DFT results

tetragonal Mg4Sb2S (I4/mmm) by r²SCAN => electron effective mass m* 0.19 m_e
ZrTeSe4 (C2/m) by r2SCAN+rVV10 => electron effective mass m* 0.15 m_e
trigonal InGa7Se7S (P3m1), biaxial ε∥ = +3%, (0001) plane by PBEsol+D3(BJ) (remark: doubtful: the gap is so narrow that the bands may be inverted) => electron effective mass m* 0.08 m_e
monoclinic C14H24Ge2 (C2/m) by r2SCAN+D3(BJ) (remark: doubtful: the cell isn't fully relaxed) => electron effective mass m* 2.33 m_e
monoclinic B6P5Sb (Cm) by GFN1-xTB (tight binding) (remark: doubtful) => electron effective mass m* 0.49 m_e
monoclinic Hf2Sn2S5Se3 (Pm) by r2SCAN+D3(BJ) (remark: doubtful: the gap is so narrow that the bands may be inverted) => electron effective mass m* 0.39 m_e
C14H14Cl2HgN2O (P-1) by rVV10 (remark: doubtful: the cell isn't fully relaxed) => electron effective mass m* 2.97 m_e
monoclinic GdY3Ga4O12 (Pm) by HISS => electron effective mass m* 0.46 m_e